First-principles data

crystal & system & method & remark & ¹⁷O quadrupolar coupling constant C_Q [MHz] & EFG tensor asymmetry \\
\hline
InGaZnO$_{4}$ in a low-density amorphous state at 5.24 g/cm³ & O atom (bonded to 2 In and 1 Zn; 2.77 Å from the defect) at an O vacancy holding two H (charge 0; as two H on metals; the missing O was bonded to 1 In, 1 Ga and 1 Zn; nearest metals Ga at 1.7 Å, Zn at 1.8 Å, In at 2.7 Å, Zn at 2.8 Å and In at 3.5 Å) & DFT-r2SCAN & such values missed their lab check; a learned potential made the glass; the sign means little, as η is near 1 & -5.75 & 0.97 \\